Computed values

compound  symmetry  system  functional  remark  formation energy [eV]
MgRh₆SiAs₃  P-6m2, No. 187  neutral magnesium antisite on the arsenic site (Mg_As), 33-atom cell, μ_i = μ_i(pure element)  SG4  doubtful: it includes the strain energy of another functional's geometry  1.2